Compound, Symmetry, Functional, Result, expt.
KNbWO6, Ima2, r2SCAN+U, atomic volume 16 A^3/atom, -
A-type Gd2O3, -, r2SCAN meta-GGA, theoretical density 8.48 g/cm3; energy above the convex hull of competing phases 30 meV atom⁻¹; cohesive energy 7.00 eV/atom, "Gd2O3 (body-centred cubic, Ia-3): density 7.407 g/cm³ (288 K)"